Calculated properties

0.35% tensile-strained H/Si₂Ge₂/H film with a sheet electron concentration of 15×10¹² cm⁻² by VASP (PBE, rigid bands) => Stark-effect gap shift ΔE_g -130 meV
CH₃–Si₃–CN film stretched by 2% with 2×10¹³ electrons added per cm² by our DFT code (LDA, rigid bands) => Stark-effect gap shift ΔE_g -25 meV, gate bias 2.83 V, capacitive equivalent thickness 1.68 nm
CH3|Ge1Si2Ge1|CH3 at −2% strain with 5×10¹² holes per cm² by VASP (PBE, rigid bands) => Stark-effect gap shift ΔE_g -60 meV, gate bias 0.793 V, capacitive equivalent thickness 1.83 nm
CH3|Si2|Cl at −0.7% strain with 8.5×10¹² electrons per cm² by our DFT code (LDA, rigid bands) => Stark-effect gap shift ΔE_g -26 meV, gate bias 2.29 V, capacitive equivalent thickness 1.67 nm